r2SCAN predicts that C1 Hf1 N2 V3 (space group Imm2, #44) (remark: doubtful: two programs disagree under PBEsol) has an E_form of -0.99 eV per atom.
LAK predicts that Ag2 Mg1 Pb1 Se4 (space group I4̄2m, #121) (remark: doubtful: it includes the strain energy of another functional's geometry) has an E_form of -0.50 eV per atom.